Simulation summary

According to optB88-vdW, N substituting for S in Nb2SSe3 (P3m1) (1 in 4) (remark: doubtful) has a D(E) averaged from about 0.4 eV below to about 0.4 eV above EF of 0.671 states/eV per atom.
According to PBEsol, a sheet of Hf2Sn2SeS3Te4 has a D(E) averaged from about 0.4 eV below to about 0.4 eV above EF of 0.236 states/eV per atom and a mixing energy relative to isostructural HfSnSe2Te2 and HfSnS2Te2 sheets of -1.745 meV per atom.
According to LDA, trigonal TaWS2Se2 (No. 156) has a D(E) averaged from about 0.4 eV below to about 0.4 eV above EF of 0.350 states/eV per atom.
According to LDA, a neutral vacancy on the Ge sublattice in cubic Ni2ZnGe (No. 225) (32-atom cell) has a D(E) averaged from about 0.4 eV below to about 0.4 eV above EF of 0.525 states/eV per atom.
At the PBE+D3(BJ) level, monoclinic NbSnTe4 (No. 10) shows a D(E) averaged from about 0.4 eV below to about 0.4 eV above EF of 0.514 states/eV per atom.
According to PBE, W at the Cr position in cubic Laves phase NbCr2 (1 in 16) (remark: doubtful) has a D(E) averaged from about 0.4 eV below to about 0.4 eV above EF of 1.006 states/eV per atom.
According to PBE, rhombohedral Pb2Pd3As (No. 166) has a D(E) averaged from about 0.4 eV below to about 0.4 eV above EF of 0.429 states/eV per atom.
According to r2SCAN, monoclinic W4Ta3Mo (No. 6) has a D(E) averaged from about 0.4 eV below to about 0.4 eV above EF of 0.749 states/eV per atom and a mixing energy relative to WMo and WTa in the Ama2 structure of 3.940 meV per atom.
At the PBE level, orthorhombic Ru3IrO8 (No. 47) shows a D(E) averaged from about 0.4 eV below to about 0.4 eV above EF of 0.606 states/eV per atom.
At the RPBE level, trigonal CdGeN2 (No. 156) (under +1% of biaxial strain in the (0001) plane (on the ordered crystal's own axes)) (remark: doubtful) shows a D(E) averaged from about 0.4 eV below to about 0.4 eV above EF of 0.130 states/eV per atom.
According to PBE, orthorhombic SiSn (No. 40) has a D(E) averaged from about 0.4 eV below to about 0.4 eV above EF of 0.386 states/eV per atom.
According to LDA, tetragonal AlCu (No. 123) has a D(E) averaged from about 0.4 eV below to about 0.4 eV above EF of 0.319 states/eV per atom.
According to PBE, C15 TiCo2 (No. 227) has a D(E) averaged from about 0.4 eV below to about 0.4 eV above EF of 1.405 states/eV per atom.
According to r²SCAN+D3(BJ), a neutral vacancy on the S sublattice (site 3 of 4) in orthorhombic NbW3S8 (No. 25) (24-atom cell) has a D(E) averaged from about 0.4 eV below to about 0.4 eV above EF of 0.201 states/eV per atom.
According to r²SCAN+rVV10, S at the C position in rocksalt VC (1 in 16) has a D(E) averaged from about 0.4 eV below to about 0.4 eV above EF of 0.480 states/eV per atom.
At the PBEsol level, a neutral Fe antisite on the Ag site in cubic Fe3Ag (No. 221) (32-atom cell) shows a D(E) averaged from about 0.4 eV below to about 0.4 eV above EF of 1.021 states/eV per atom, a degree of spin polarisation around EF of -51.82 %, a total magnetic moment per cell of 64.09 Bohr magnetons and a maximum local spin moment of 2.589 Bohr magnetons.